compound, space group, case, functional, remark, largest local magnetic moment (spin contribution) [μB], experimental value
Re2Mn4O9, P-3c1, -, DFT-r2SCAN, -, 4.450, -
Na2V6O15, Cm, -, DFT-r2SCAN, -, 0.910, -
Cr6Co6B, Fd-3m, -, DFT-PBE, -, 0.000, -
Li4Ti3Mn5O16, Cm, -, DFT-r2SCAN, -, 4.260, -
MnP-type iron monophosphide, Pnma, biaxially strained by +3% in the (010) plane, WC, -, 0.590, "unstrained FeP (MnP type, Pnma): ordered moment = 0.41 μB (for Fe, double-helix order)"
LiVS2, P-3m1, -, DFT-HSE06, not the ground state, 1.760, -
Mg2CoTa2O8, C2/c, -, PBE+U, -, 2.740, -
Cs2EuAs5, Cmc21, -, PBE+U, -, 6.750, -